Calculated properties

| crystal | space group | case | experimental value | functional | remark | result |
|---|---|---|---|---|---|---|
| SiGe<sub>3</sub>C<sub>4</sub> | #215 | [001] axis strained uniaxially by +1% | - | GFN1-xTB (tight binding) | - | hole mass (harmonic mean over directions) 0.652 m_e; energy relative to the unstrained cell 0.820 meV/atom; uniaxial stress, positive in tension 2.197 GPa |
| rutile-type SiO<sub>2</sub> | - | - | - | DFT-PBEsol | - | hole mass (harmonic mean over directions) 1.216 m_e |
| orthorhombic SiSe<sub>2</sub> | - | - | - | rev-vdW-DF2 | - | hole mass (harmonic mean over directions) 1.263 m_e |
| AlB<sub>2</sub>N<sub>3</sub> | #63 | - | - | r2SCAN+rVV10 | doubtful | hole mass (harmonic mean over directions) 1.006 m_e |
| NaAs | #19 | pressure: 4 GPa | - | DFT (LDA) | - | hole mass (harmonic mean over directions) 0.580 m_e |
| Zn<sub>2</sub>SSe | #156 | - | - | DFT-PBEsol | - | hole mass (harmonic mean over directions) 0.306 m_e |
| NaCrS2 | C2/m | - | NaCrS2 (R-3m): ordered moment 2.48 μB (for Cr, powder neutron diffraction) | DFT-PBE | - | hole mass (harmonic mean over directions) 1.946 m_e; largest spin moment on one atom 2.804 μB |
| GeSi<sub>2</sub>N<sub>4</sub> | #6 | [001] axis strained uniaxially by -3% | - | GFN1-xTB (tight binding) | - | hole mass (harmonic mean over directions) 2.059 m_e; energy relative to the unstrained cell 6.167 meV/atom; uniaxial stress, positive in tension -5.441 GPa |
| ζ-Nb<sub>2</sub>O<sub>5</sub> | - | [010] axis strained uniaxially by +2% | - | DFT-PBE | - | hole mass (harmonic mean over directions) 2.878 m_e; energy relative to the unstrained cell 2.073 meV/atom; uniaxial stress, positive in tension 2.897 GPa |
| LaZrNO<sub>2</sub> | #51 | - | - | revPBE | doubtful | hole mass (harmonic mean over directions) 0.608 m_e |
| WSeO<sub>6</sub> | #225 | - | - | DFT-PBEsol | doubtful | hole mass (harmonic mean over directions) 1.541 m_e |
| MgZnO2 | Pm | +2.25% shear strain between [001] and [010] | - | DFT-PBEsol | doubtful | hole mass (harmonic mean over directions) 0.776 m_e |
| NaAgCl2 | R-3m | - | - | DFT-PBE | doubtful | hole mass (harmonic mean over directions) 1.843 m_e |
| CaCdZn<sub>2</sub>O<sub>4</sub> | #38 | ε<sub>biax</sub> = +3% in the (010) plane | - | DFT-r2SCAN | - | hole mass (harmonic mean over directions) 0.709 m_e |
| brownmillerite Sr2In2O5 | Ima2 | - | - | DFT-r2SCAN | doubtful | hole mass (harmonic mean over directions) 0.745 m_e |
| SnGe<sub>2</sub>Si<sub>3</sub>N<sub>8</sub> | #5 | - | - | DFT-r2SCAN | doubtful | hole mass (harmonic mean over directions) 1.362 m_e |
| Hf<sub>2</sub>ZrO<sub>6</sub> | #139 | pressure: 8 GPa | - | DFT-r2SCAN | doubtful | hole mass (harmonic mean over directions) 0.705 m_e |
| SnGeSi<sub>2</sub>O<sub>8</sub> | #143 | - | - | r2SCAN+D3(BJ) | doubtful | hole mass (harmonic mean over directions) 2.594 m_e |
| Hg3Zn3SSe5 | P3m1 | - | - | LAK | doubtful: the gap is so narrow that the bands may be inverted | hole mass (harmonic mean over directions) 0.145 m_e |
| HfSi<sub>3</sub>C<sub>4</sub> | #156 | - | - | GFN1-xTB (tight binding) | doubtful | hole mass (harmonic mean over directions) 2.366 m_e |
| calcite-type ZnCO<sub>3</sub> | - | (10-10) in-plane biaxial strain of +3%, no out-of-plane cell relaxation | - | mBJ | - | hole mass (harmonic mean over directions) 1.998 m_e |
| LuGaO<sub>3</sub> | #12 | - | - | DFT-PBE | - | hole mass (harmonic mean over directions) 1.220 m_e |
| LaLuS3 | C2/m | - | - | DFT-PBEsol | - | hole mass (harmonic mean over directions) 0.411 m_e |
| Si<sub>6</sub>GeC<sub>5</sub> | #157 | - | - | DFT-PBE | - | hole mass (harmonic mean over directions) 0.534 m_e |